First-principles data

1. In2CuSe3Cl (Cm): r2SCAN cell parameter a 13.47 Å, b 4.116 Å, cell parameter along the c axis 7.066 Å, mass density 4.855 g/cm³, average distance from each atom to its closest neighbor 2.455 Å, β angle of the conventional unit cell 98.95 deg
2. AlPd2Y (P6_3/mmc): LAK DOS near EF (about ±0.4 eV) 0.523 states/eV per atom
3. Cs2KMoBr4Cl2 (I4/mmm): LDA volume 30.9 Å^3/atom
4. Sc3PdCu8 (P3m1), neutral Pd-on-Cu antisite (site 3 of 4), 36-atom cell: optPBE-vdW DOS near EF (about ±0.4 eV) 0.623 states/eV per atom
5. MgSc3Fe2 (P4/mmm), (110) surface, 8.8 Å film: HSE06 calculated band gap 0.00 eV
6. CuZrGe (Pnma), scandium at the zirconium position (ScZr), sublattice concentration 1/8: r2SCAN ΔE_sub -0.08 eV
7. AlTiBrCl5 (P1): PBEsol+DMFT calculated band gap 0.78 eV
8. PtSrTeO6 (P312), neutral xenon in an interstitial position (Xe_i), 27-atom supercell, elemental reference states: r2SCAN ΔEf 5.64 eV